Calculated properties

According to HSE06, NaCu3S2 in P-3m1 has a theoretical band gap of 1.9 eV.
At the LAK level, Mg2CdO3 in P42/mmc shows a theoretical band gap of 1.7 eV.
According to HSE06, AuAgSn in P4/nmm has a theoretical band gap of 0.0 eV.
At the HISS level, BaPdTe in I4<sub>1</sub>md, #109 shows a theoretical band gap of 1.3 eV.
According to RS-DDH, In3GaS4 in R3m has a theoretical band gap of 1.9 eV.
At the mBEEF level, MgAcGeBr in R-3m, #166 (at 1 GPa) shows a theoretical band gap of 1.2 eV.
At the HSE06 level, BNbO<sub>4</sub> in F-43m, #216 (+2% biaxial strain in the (001) plane, other dimensions held) shows a theoretical band gap of 5.8 eV.
At the HISS level, HfZrS2Te2 in Cm shows a theoretical band gap of 0.5 eV.
At the vdW-DF3-opt1 level, Ga<sub>3</sub>AlPAs<sub>3</sub> in Pmm2, #25 (-0.75% uniaxial strain along [010]) shows a theoretical band gap of 0.8 eV.
According to PBEsol+D3(BJ), Al<sub>3</sub>BN<sub>2</sub>P<sub>2</sub> in P-4m2, #115 (at 12 GPa) (remark: doubtful: the gap is so narrow that the bands may be crossed or inverted) has a theoretical band gap of 0.1 eV.
According to HSE12s, Zn<sub>3</sub>Si in P6<sub>3</sub>/mmc, #194 has a theoretical band gap of 0.0 eV.
At the HSE06+D3(BJ) level, W2SnS3Se3 in Cm shows a theoretical band gap of 0.8 eV.
In experiments on ZrSe3 (P21/m), the optical gap is 1.25 eV (ZrSe3 type). At the HSE06+D3(BJ) level, ZrSe<sub>3</sub> in P2<sub>1</sub>/m, #11 shows a theoretical band gap of 0.7 eV.
At the LDA level, B<sub>2</sub>NP in Pmn2<sub>1</sub>, #31 shows a theoretical band gap of 0.4 eV.
At the SCAN0 level, SnGe<sub>3</sub>O<sub>6</sub> in R3, #146 (at 0.5 GPa) shows a theoretical band gap of 4.8 eV.
According to HISS, PtSnSeS<sub>2</sub> in C2/m, #12 (-2.25% biaxial strain in the (010) plane) has a theoretical band gap of 2.4 eV.